{"compound": "Sr(ClO4)2", "space_group": "P-1", "measured": "Sr(ClO4)2 (phase not stated): formation enthalpy = -0.71871 eV/atom (298 K)", "method": "r²SCAN", "formation energy [eV/atom]": -0.69}